At the detailed balance with unit sticking on RPBE//rev-vdW-DF2 level, CH₃NHCCH on Al/Co-terminated CoAl(110) (remark: the same calculation in rev-vdW-DF2 missed its lab check on binding energies) shows a log₁₀ of the desorption rate coefficient in s⁻¹ at 200 °C of -5.9, a log₁₀ of the desorption rate coefficient in s⁻¹ at 300 °C of -1.8 and a log₁₀ of the desorption rate coefficient in s⁻¹ at 400 °C of 1.1.